Simulation summary

r²SCAN run on Y₅AuGa₄ (P4/mmm) finished: unscreened Drude plasma energy = 3.32 eV, minimum unscreened ħω_p over polarizations = 2.17 eV, ħω of the lowest plasmon = 13.31 eV, localized surface plasmon resonance quality factor −ε1/ε2 at 633 nm = 0.14, solar absorptance αs (opaque) = 39 %, visible transmittance T_vis at a film thickness of 10 nm = 19 %
r2SCAN+rVV10 run on La₃CBi (Pm3̄m) finished: C11 = 137 GPa, C12 = 31.6 GPa, C44 = 35.1 GPa
r2SCAN+rVV10 run on USbTe (P4/nmm) finished: C11 = 114 GPa, C12 = 61.9 GPa, C13 = 34.2 GPa, C33 = 111 GPa, C44 = 39.4 GPa, C66 = 67.1 GPa
r2SCAN+rVV10 run on Gd₂SbI₂ (P3̄m1) finished: real part of the dielectric constant at a wavelength of 633 nm = 12, dielectric loss factor ε″ at 633 nm wavelength = 6.0
r2SCAN + spin-orbit coupling run on KAc₂NpO₆(O₂) (P2/m) finished: hole-band spin splitting = 0.00 meV, coefficient α of the SOC-induced valence-band spin splitting = 0.00 eV Å, energy separation of the spin-split conduction bands = 0.00 meV, conduction-band spin-splitting constant α = 0.00 eV Å
r²SCAN run on Ti₄AlSi₇ (I4̄m2) finished: absorptive part ε2 of the interband dielectric function averaged from 800 to 2500 nm = 31
r²SCAN run on Y₂Ni₃RuAs₄ (P4̄m2) finished: zz component of the Y electric-field-gradient tensor in its principal axis system = 0.98 ×10²¹ V/m², (Vxx − Vyy)/Vzz at the Y site = 0.07, zz component of the Ru electric-field-gradient tensor in its principal axis system = -7.08 ×10²¹ V/m², (Vxx − Vyy)/Vzz at the Ru site = 0.00, modulus of the ruthenium nuclear quadrupole coupling e²Qq/h = 78.8 MHz, highest pure quadrupole resonance frequency of ruthenium = 23.6 MHz
HSE run on GePN3 (P21) finished: calculated minimum direct band gap = 5.52 eV, calculated Eg^SOC = 5.49 eV
r²SCAN run on Ca₂Sc₄Bi₃O₂ (I4/mmm) finished: absorption cross section per unit volume of a small sphere in water from 400 to 700 nm = 9.0 μm²/μm³, absorption cross section per unit volume of a small sphere in water from 700 to 1350 nm = 9.5 μm²/μm³
r²SCAN run on CaPr₂B₁₀O₁₉ (C2) (remark: 4f levels left out) finished: energy above the convex hull = 0.0 meV per atom, volumetric mass density = 3.73 g/cm3
r2SCAN shifted to the HSE06 gap run on ZnGeF₆ (P3̄1c) finished: optical absorption edge at 1 μm⁻¹ (direct transitions only) = 7.84 eV, calculated offset of the absorption onset above the band gap = 0.65 eV, optical absorption edge at 10 μm⁻¹ (direct transitions only) = 8.33 eV, direct absorption coefficient at 589 nm = 0.00 per μm, ideal solar cell efficiency for a 0.5 μm thick absorber with direct absorption only = 0.0 %
r²SCAN run on MnFeCo₁₄ (Cmmm) finished: atomic volume = 11.2 Å³ per atom
r2SCAN+rVV10 shifted to the HSE06 gap run on LiHgI (Cmcm) finished: n∞ = 2.17, clamped-ion dielectric permittivity ε(∞) = 4.73, refractive index at a wavelength of 589 nm = 2.35, long-wavelength Δn = 0.464, optical birefringence at 589 nm = 0.650, optical absorption edge at 1 μm⁻¹ (direct transitions only) = 3.28 eV
r2SCAN+rVV10 run on Ba₆Sb₂PN (P2₁/c) finished: n(P 3p) per atom summed over filled states = 4.9, DOS-weighted average of E − E_VBM over occupied P 3p states = -0.88 eV, n(N 2p) per atom summed over filled states = 4.8, DOS-weighted average of E − E_VBM over occupied N 2p states = -0.90 eV
r²SCAN run on TaBe (Cmcm) finished: worst-axis ρ0λ = 11.6 ×10⁻¹⁶ Ω m²
r2SCAN+U run on YbFe₄Cm₃O₁₂ (Pm) finished: total magnetic moment = 6 μB per formula unit, saturation magnetization = 0.30 T